Simulation summary

HSE predicts that TiNiSi2 (Cmcm) has a calculated band gap Eg of 0.0 eV.